1. cubic RuSi (No. 221), Ge_i migration: r2SCAN meta-GGA (remark: not checked against measurements) migration barrier (within the (100) plane) 0.84 eV, migration barrier (in all three dimensions) 0.85 eV, solution energy at the highest saddle (against bulk Ge) 8.53 eV, energy of the true interstitial above the lowest form, where it takes a host atom's site 0.54 eV, migration barrier as a true interstitial, never resting on a host atom's site 0.40 eV